Simulation summary

Q: What does PBEsol give for Rb2ZrF6 [Fm-3m, no. 225]?
A: The Hill-averaged Poisson ratio is 0.336, the longitudinal sound velocity v_l (polycrystalline) is 2.441 km s⁻¹, the transverse wave speed c_T in a polycrystalline solid is 1.213 km s⁻¹ and the Debye temperature from elastic constants is 151.9 K.